Calculations on (Ba, Mo)-codoped t-HfO2 (P42/nmc) with dopants on 6.25% and 6.25% of cation sites, respectively (stress-free, one quasi-random Hf28Ba2Mo2O64 cell) with r2SCAN meta-GGA (remark: not checked against measurements; the tetragonal cell is distorted, and is tetragonal only on average) yield a shortest edge of the pseudocubic cell of 5.130 Å, a middle edge of the pseudocubic cell of 5.154 Å and a longest edge of the pseudocubic cell of 5.231 Å.

Calculations on t-HfO2:La (P42/nmc) with 6.25% La on the cation sublattice and 1.56% charge-compensating V_O on the O sublattice (stress-free, one quasi-random Hf30La2O63 cell) with GGA-PBEsol (remark: not checked against measurements; the tetragonal cell is distorted, and is tetragonal only on average) yield a shortest edge of the pseudocubic cell of 5.108 Å, a middle edge of the pseudocubic cell of 5.113 Å and a longest edge of the pseudocubic cell of 5.144 Å.

Calculations on polar Pca2₁ orthorhombic HfO2 (clamped to the polar phase's (101) plane at 0% biaxial strain, in its own lowest orientation) with GGA-PBEsol (remark: not checked against measurements) yield a shortest edge of the pseudocubic cell of 5.018 Å, a middle edge of the pseudocubic cell of 5.041 Å and a longest edge of the pseudocubic cell of 5.228 Å.

Calculations on (Ga, Ta):ZrO2, antipolar orthorhombic Pbca, Ga/(all cations) = 12.5%, Ta/(all cations) = 12.5% (stress-free, one quasi-random Zr24Ga4Ta4O64 cell) with GGA-PBEsol (remark: not checked against measurements) yield a shortest edge of the pseudocubic cell of 4.971 Å, a middle edge of the pseudocubic cell of 5.030 Å and a longest edge of the pseudocubic cell of 5.194 Å.

Calculations on Sr-doped monoclinic Hf0.5Zr0.5O2 (P21/c) with Sr on 3.12% of cation sites and charge-compensating vacancies on 1.56% of O sites (clamped to the polar phase's (111) plane at 0% biaxial strain, in its own lowest orientation, one quasi-random Zr16Hf15SrO63 cell) with r2SCAN+rVV10 (remark: not checked against measurements; the monoclinic phase is strongly distorted) yield a shortest edge of the pseudocubic cell of 5.082 Å, a middle edge of the pseudocubic cell of 5.176 Å and a longest edge of the pseudocubic cell of 5.402 Å.

With GGA-PBEsol, we obtain for monoclinic (P21/c) Hf0.75Zr0.25O2 with uncompensated vacancies on 6.25% of the O sites (stress-free, one quasi-random Hf24Zr8O60 cell) (remark: not checked against measurements) a shortest edge of the pseudocubic cell of 5.084 Å, a middle edge of the pseudocubic cell of 5.191 Å and a longest edge of the pseudocubic cell of 5.235 Å.

Calculations on polar o-ZrO2 with 6.25% of the cations replaced by Si (clamped to the polar phase's (111) plane at +1% biaxial strain, in its own lowest orientation, one quasi-random Zr30Si2O64 cell) with r2SCAN+rVV10 (remark: not checked against measurements; the best-oriented polar phase is strongly distorted) yield a shortest edge of the pseudocubic cell of 5.067 Å, a middle edge of the pseudocubic cell of 5.080 Å and a longest edge of the pseudocubic cell of 5.297 Å.

Calculations on Al-doped monoclinic ZrO2 (P21/c) with Al on 6.25% of cation sites and charge-compensating vacancies on 1.56% of O sites (clamped to the polar phase's (111) plane at +3% biaxial strain, in its own lowest orientation, one quasi-random Zr30Al2O63 cell) with DFT-LDA (remark: not checked against measurements) yield a shortest edge of the pseudocubic cell of 4.942 Å, a middle edge of the pseudocubic cell of 5.088 Å and a longest edge of the pseudocubic cell of 5.282 Å.

Calculations on t-Hf0.5Zr0.5O2:Al (P42/nmc) with 18.8% Al on the cation sublattice and 4.69% charge-compensating V_O on the O sublattice (stress-free, one quasi-random Hf13Zr13Al6O61 cell) with GGA-PBEsol (remark: not checked against measurements; the tetragonal cell is distorted, and is tetragonal only on average) yield a shortest edge of the pseudocubic cell of 5.002 Å, a middle edge of the pseudocubic cell of 5.026 Å and a longest edge of the pseudocubic cell of 5.136 Å.

With r2SCAN meta-GGA, we obtain for (Y, Mo)-codoped t-ZrO2 (P42/nmc) with dopants on 12.5% and 6.25% of cation sites, respectively (stress-free, one quasi-random Zr26Y4Mo2O64 cell) (remark: not checked against measurements) a shortest edge of the pseudocubic cell of 5.125 Å, a middle edge of the pseudocubic cell of 5.140 Å and a longest edge of the pseudocubic cell of 5.242 Å.

Calculations on Sc:Hf0.5Zr0.5O2 in the antipolar Pbca phase, 6.25 cation% Sc, with compensating V_O on 1.56% of O sites (clamped to the polar phase's (001) plane at +2% biaxial strain, in its own lowest orientation, one quasi-random Hf15Zr15Sc2O63 cell) with r2SCAN+rVV10 (remark: not checked against measurements) yield a shortest edge of the pseudocubic cell of 4.939 Å, a middle edge of the pseudocubic cell of 5.141 Å and a longest edge of the pseudocubic cell of 5.346 Å.

Calculations on antipolar ZrO2 (orthorhombic, Pbca, No. 61) with site occupancies of 12.5% Al (cation) and 6.25% F (anion) (stress-free, one quasi-random Zr28Al4O60F4 cell) with r2SCAN+rVV10 (remark: not checked against measurements) yield a shortest edge of the pseudocubic cell of 5.023 Å, a middle edge of the pseudocubic cell of 5.064 Å and a longest edge of the pseudocubic cell of 5.236 Å.

With r2SCAN meta-GGA, we obtain for tetragonal (P42/nmc) HfO2 with Lu on 12.5% of the cation sites and Ta on 12.5% of the cation sites (stress-free, one quasi-random Hf24Lu4Ta4O64 cell) (remark: not checked against measurements) a shortest edge of the pseudocubic cell of 5.078 Å, a middle edge of the pseudocubic cell of 5.091 Å and a longest edge of the pseudocubic cell of 5.190 Å.